We ran r2SCAN+rVV10 on a free-standing (010) slab of monoclinic (P21/c) Hf0.5Zr0.5O2 with 5 cation layers (alternating Hf and Zr planes, bare surfaces) (remark: this method missed its lab check; it may have no barrier to the lower form; only metastable) and found that its change from the bulk in the spacing between cation layers 1 and 2 (counted from the face with the higher vacuum level) is -7.9 %, its change from the bulk in the spacing between cation layers 2 and 3 (counted from the face with the higher vacuum level) is 1.6 %, its change from the bulk in the spacing between cation layers 3 and 4 (counted from the face with the higher vacuum level) is 0.2 % and its change from the bulk in the spacing between cation layers 4 and 5 (counted from the face with the higher vacuum level) is 0.3 %.
When an unsupported 6-cation-layer (001) slab cleaved from ferroelectric o-HfO2 (Pca21) (polar axis c, each side gains 2 HCl for every 26 Å² cell, face names follow the film's polarization when cut) is calculated with r2SCAN+rVV10 (remark: not checked against measurements; the film left that phase as it relaxed, and what it became depends on the search), the change from the bulk in the spacing between cation layers 1 and 2 (counted from the polarization's positive face) is -8.8 %, the change from the bulk in the spacing between cation layers 2 and 3 (counted from the polarization's positive face) is 11.9 %, the change from the bulk in the spacing between cation layers 3 and 4 (counted from the polarization's positive face) is -8.9 %, the change from the bulk in the spacing between cation layers 4 and 5 (counted from the polarization's positive face) is 11.9 % and the change from the bulk in the spacing between cation layers 5 and 6 (counted from the polarization's positive face) is -8.8 %.
We ran r2SCAN+rVV10 on a free-standing (001) film of 2 cation layers cut from polar orthorhombic (Pca21) ZrO2 (polar axis c, with 1 × (F⁻ added on the positive face and O replaced by F on the negative face) per 27 Å² cell, faces named by its polarization as cut) (remark: not checked against measurements; the film left that phase as it relaxed, and what it became depends on the search) and found that its change from the bulk in the spacing between cation layers 1 and 2 (counted from the polarization's positive face) is -10.6 %.